Simulation summary

Within HSE06 hybrid DFT, ordered BeSiP$_{0.5}$As$_{1.5}$ (space group C2, monoclinic) is found to have a calculated largest spacing between adjacent energy levels near the Fermi level of 1.580 eV and a calculated occupied-unoccupied gap of 1.580 eV.
Within r2SCAN meta-GGA, ordered K$_{0.5}$Na$_{0.5}$MgP (space group P4mm, tetragonal) is found to have an a-axis length of 4.383 Å and a lattice constant c of 7.275 Å.